Compound  Symmetry  System  Functional  Remark  Result
hexagonal SiC (silicon carbide)  #186  one Ga atom replacing one Si atom at the (3,1)-type single Shockley SF on (0001), polytype 4H, Zhdanov numbers along the outward normal of the Si face, net charge -1  HSE06 on r2SCAN geometries (VASP)  not checked against measurements; uncertain by about 0.005 eV from the potential step across the fault  segregation energy (on the site nearest the fault plane, negative if bound, from the bulk's hexagonal site, from the side of the polar fault on which the guest's energy is lower) 0.017 eV; segregation energy (on the lowest site near the fault, negative if bound, from the bulk's hexagonal site, from the side of the polar fault on which the guest's energy is lower) -0.065 eV
beta-gallia  -  C interstitial defect (C(i)), charge +2, atom: Ga with 3 O at 1.81 to 1.85 Å and 1 C at 1.96 Å, 2.0 Å from the defect  PBEsol ΔSCF on r2SCAN geometries  such values missed their lab check, which had only other elements  core-level Ga 2p binding-energy shift (relative to the same site in the perfect crystal) 0.62 eV; core-level Ga 2p binding-energy shift (relative to the mean over Ga's sites in the perfect crystal) 0.69 eV
TaF5 adsorption complex on an isolated two-dimensional MoS2 single layer  -  coverage 0.72 × 10¹⁴ cm⁻², molecular state  r2SCAN+rVV10  -  deformation energy of the surface 0.02 eV; deformation energy of the adsorbate 0.23 eV; interaction energy of the deformed adsorbate and surface -0.78 eV; nonlocal dispersion term of the adsorption energy -0.32 eV; zero-point energy change on adsorption 0.01 eV; highest harmonic wavenumber of the adsorbate 725 cm-1
Al/Ta co-substituted Pca2₁ Hf0.5Zr0.5O2 (Al on 12.5% of cation sites, Ta on 12.5% of cation sites)  -  cell and ions relaxed to zero stress, single Hf12Zr12Al4Ta4O64 SQS cell, single-domain state, 1 along the long axis, 3 along P measured from the fluorite phase  GGA-PBEsol  not checked against measurements; uncertain, as one strain is very soft; functionals disagree widely  piezoelectric constant d33 -14.9 pm/V
gas-phase dissociative ionization e⁻ + Mg(NHMe)2 → Mg(NHMe)⁺ + NHMe + 2 e⁻  -  -  PBE0-D3(BJ)//ωB97X-D3(BJ)  not checked against measurements  thermochemical threshold energy at 0 K 10.05 eV
amorphous HfO2 with 6.7 OH/nm²  -  reaction [C6H6N]* + Hf(MeCp)2Me(OMe) → Me* + [C6H6N]Hf(MeCp)2(OMe) (Hf(MeCp)2Me(OMe) = methoxo(methyl)bis(methylcyclopentadienyl)hafnium) at a full inhibitor layer of aniline (bound by aniline + OH* → C6H6N* + H2O; 4.2 per nm²), 1.19 nm² supercell, gas pressure 10 Pa  transition-state theory on optB88-vdW//r2SCAN+rVV10  not checked against measurements; a higher saddle may lie on the way; from a constrained structure, not a true saddle; one patch of a glass that a learned potential made; with estimated vibrations  Arrhenius activation energy of the reaction from the adsorbed state (250 °C) 2.57 eV; log10 of the rate constant of the reaction from the adsorbed state in s⁻¹ (250 °C) -13.9; log10 of the reverse rate constant in s⁻¹ (250 °C) -9.5; log10 of the reaction probability per collision (250 °C) -24.0
Al  Fm-3m  cleavage on the (310) plane, cut between atomic planes 0.63 Å apart  r²SCAN  -  rigid separation energy (at a rigid opening of 1.4 Å) 1.583 J/m²; rigid separation energy (at a rigid opening of 1.9 Å) 1.903 J/m²; rigid separation energy (at a rigid opening of 2.6 Å) 2.176 J/m²; rigid separation energy (at a rigid opening of 3.6 Å) 2.354 J/m²; rigid separation energy (rigidly separated, far apart) 2.429 J/m²
(111) surface of copper, initially bare, with 9.1 fluorine atoms added per square nanometer  -  recoil ejection of CuF from the surface, kick along the outward normal to the group CuF as a whole with ligands that it shared with its neighbours, which has 9 Cu-Cu, 1 Cu-F and 2 F-Cu bonds to the surface and whose Cu lies 1.33 Å below the highest atom, 0.66 nm² cell at 0 K  RPBE on r2SCAN geometries  the same calculation in r2SCAN missed its lab check on differences between elements' cohesive energies  frozen-atom removal energy (to take neutral CuF far away with every atom frozen) 3.07 eV
amorphous indium gallium oxide with an atomic In:Ga ratio of 1:2  -  H atom (of a hydroxyl; nearest O at 1.000 and 1.61 Å; its O has In at 2.13 Å (which has 6 O), In at 2.19 Å (5 O), In at 2.30 Å (6 O)) at interstitial H (charge +1; as a hydroxyl; nearest metals Ga at 2.5 Å, In at 2.6 Å, In at 2.6 Å, In at 2.9 Å and In at 2.9 Å)  LAK on r2SCAN geometries  such values missed their lab check, which had only other elements; a learned potential made the glass; includes a lasting rearrangement of the glass  quadrupole coupling C_Q of ²H 0.190 MHz; field-gradient asymmetry η 0.10
SiFN(CH3)2* dissociation to SiN(CH3)2* + F* on Ni-terminated δ-Ni2Si(100) (cell axes ordered b < a < c)  -  -  harmonic transition-state theory on RPBE//rev-vdW-DF2  -  log10 of the forward rate constant in s⁻¹ (200 °C) -1.7; log10 of the forward rate constant in s⁻¹ (300 °C) 0.9; log10 of the forward rate constant in s⁻¹ (400 °C) 2.7; log10 of the backward rate constant in s⁻¹ (300 °C, per site at unit coverages) 5.5
InGaZnO4 (amorphous, low density, 5.53 g/cm³)  -  In atom (bonded to 6 O; to 5 O without the defect; 3.99 Å from the defect) at an O vacancy (charge +2; the missing O was bonded to 2 In and 2 Zn; nearest metals In at 2.0 Å, Zn at 2.5 Å, In at 2.6 Å, Zn at 3.1 Å and Zn at 3.3 Å)  HSE06 on r2SCAN geometries  such values missed their lab check, which had only other elements; a learned potential made the glass; includes a lasting rearrangement of the glass  quadrupole coupling C_Q of ¹¹⁵In 209 MHz
amorphous Al2O3 with 7.2 OH/nm²  -  reaction C4H10O3P* + H2 → BuPO3H2 + H* at a full inhibitor layer of butylphosphonic acid (bound by BuPO3H2 + OH* → PC4H10O3* + H2O; 5.4 per nm²), slab cell with a surface area of 1.11 nm²  optB88-vdW//r2SCAN+rVV10  r2SCAN+rVV10 missed its lab check on layers' densities and losses; a higher saddle may lie on the way; one patch of a glass that a learned potential made; the reference surface relaxed to a lower form; the slab has a lower form  activation barrier (from the adsorbed state) 1.92 eV; transition-state energy (relative to the separated reactants) 1.81 eV